DFT results

formula, case, theory, remark, result
tetragonal P4mm BaTiO3(001) slab between two VN(001) contacts held at the same potential, "16 cation planes thick, ending in TiO2 below and BaO above, rock-salt VN strained to fit the film, abrupt single-domain model, polarized away from the top interface", PBEsol on r2SCAN+rVV10 geometries, "not checked against measurements; carriers spilled into the film in r2SCAN+rVV10, so barriers and fields reflect a pinned band edge, not the interface", out-of-plane electric field in the film (negative if it opposes the polarization) 1.1 MV/cm
the reactant complex of the gas-phase protolysis WH2Cp2 + CH3CH2OH → WH2(CH3CH2O)Cp + CpH, singlet, r2SCAN-D4//ωB97X-D3(BJ), not checked against measurements, enthalpy at 298 K relative to the separated reactants -30.1 kJ/mol